Crystal  Symmetry  Case  Theory  Length of the most stretched Si–As bond at 17.5% shear strain [angstrom]  Length of the most stretched Si–As bond at 21% shear strain [angstrom]  Length of the most stretched Si–As bond at 24.5% shear strain [angstrom]  Length of the most stretched Si–As bond at 28% shear strain [angstrom]  Length of the most stretched Si–As bond at 31.5% shear strain [angstrom]  Length of the most stretched Si–As bond at 35% shear strain [angstrom]
Si  Fd$\bar{3}$m, No. 227  ordered alloy with As on 1 of 32 Si sites, charge-neutral Si$_{31}$As cell with I$\bar{4}$3m symmetry, sheared on the (111) plane in the [11$\bar{2}$] direction, remaining stresses relaxed to zero  r2SCAN  2.451  2.460  2.469  2.479  2.491  2.498